Computed values

| Compound | Space group | Case | Method | Remark | Result |
|---|---|---|---|---|---|
| SrRuP (100) | P4/nmm, No. 129 | 6.0-Å-thick slab | SevenNet-0 (machine-learned potential) | - | surface energy per unit area 0.84 J/m^2 |
| Be2Si2PSbAs2 | P1 | - | DFT (PBEsol) | - | theoretical band gap E_g 0.23 eV |
| ScAgGa | P-6m2, No. 187 | - | DFT (PBEsol) | - | DOS within ~0.4 eV of E_F 0.648 states/eV per atom; G_H 51.11 GPa; Young's modulus E in the Hill approximation 130.2 GPa; c11 198.1 GPa; c12 76.60 GPa; c13 56.91 GPa |
| W3Ti5Si8 | Pmm2 | neutral Si vacancy (site 3 of 4), 32-atom cell | HSE06 hybrid DFT | - | DOS within ~0.4 eV of E_F 0.423 states/eV per atom |
| Au2AgIn2 (100) | Pmmn, No. 59 | 9.2-Å-thick slab | HSE06 hybrid DFT | - | DOS within ~0.2 eV of E_F 0.285 states/eV per atom |
| Cs2ZnS2 | Ibam, No. 72 | - | HISS | - | theoretical widest band gap in the vicinity of the Fermi level 4.096 eV; theoretical E_LUMO − E_HOMO 4.096 eV |
| ordered In0.75Ga0.25As0.625Sb0.375 | Cm, No. 8 | neutral V_Sb (site 1 of 3), 32-atom host supercell, chemical potentials taken from the elemental phases | DFT (PBEsol) | - | E_form 1.94 eV |
| La2FeCoO6 (11-20) | R-3, No. 148 | 5.4-Å-thick slab | HSE12 | - | maximum site-projected spin moment 3.987 Bohr magnetons |
| NiAs-type PtSn | P63/mmc | Lu substituting for Pt, 1 in 16 | PET-OMAD-S (machine-learned potential) | - | substitution energy 1.00 eV |
| LaLiIn5 | P4/mmm, No. 123 | - | DFT (PBEsol) | - | a-axis lattice constant 4.755 Å; lattice parameter c 7.590 Å; calculated density 6.966 g/cc; mean nearest-neighbour distance 2.952 Å; mean bond length at the La site for 12-fold coordination 3.324 Å |
| Ni2AuSn2 (11-20) | P3m1, No. 156 | 6.4-Å-thick slab | HSE12+SOC | - | vacuum work function 4.56 eV |
| SrYF5 | C2/c, No. 15 | Ti_Y, substituted fraction x = 1/4 | PET-OMat-S (machine-learned potential) | - | substitution energy 3.90 eV |
| Ag3NO3Se | R3c, No. 161 | Br_Se, substituted fraction x = 1/4 | WC | - | theoretical widest band gap in the vicinity of the Fermi level 0.603 eV; theoretical E_LUMO − E_HOMO 0.000 eV |
| Co2NiAgAl4 | Cmmm, No. 65 | - | PET-OMat-S (machine-learned potential) | - | formation energy per atom -0.45 eV per atom |
| Ba2CuO3 | Immm, No. 71 | - | DFT-LDA | - | DOS within ~0.4 eV of E_F 0.127 states/eV per atom |
| SrCu2O3 | Cmmm, No. 65 | Hf_Sr, substituted fraction x = 1/6 | r2SCAN+rVV10 | doubtful: it includes the strain energy of another functional's geometry | substitution energy -1.13 eV |
| CaPtAs (11-20) | P-6m2, No. 187 | 6.3-Å-thick slab | HSE06 hybrid DFT | - | DOS within ~0.2 eV of E_F 0.203 states/eV per atom |
| BaSnBi2 | Cmcm, No. 63 | - | DFT (PBEsol) | without LO-TO splitting | maximum zone-center phonon frequency (no LO-TO splitting) 115 cm⁻¹ |
| ScPd5Ag2 | I4/mmm, No. 139 | - | MACE-MPA-0 (machine-learned potential) | without LO-TO splitting | maximum zone-center phonon frequency (no LO-TO splitting) 200 cm⁻¹ |
| Hf2Ru6B | Fm-3m | Cl substituting for B, 1 in 4 | vdW-DF2 | - | DOS within ~0.4 eV of E_F 1.072 states/eV per atom |
| Ba3ScTi2O9 | P-3m1, No. 164 | - | DFT (PBEsol) | - | net spin moment 0.04 μB per atom |
| Cr4AuGeC2 | P-6m2 | - | HSE06 hybrid DFT | - | theoretical band gap E_g 0.00 eV |
| MnGaGe | P4/nmm, No. 129 | Sb_Ge, substituted fraction x = 1/8 | r2SCAN meta-GGA | - | a-axis lattice constant 4.069 Å; lattice parameter c 5.931 Å; doped-site bond distance d_avg, averaged over the 9 nearest neighbours 2.818 Å; relative change in volume per atom 2.244 % |
| Sr2TiO3F2 (100) | P4/nmm, No. 129 | 5.6-Å-thick slab | HSE12s | - | theoretical direct gap E_g,dir 5.057 eV |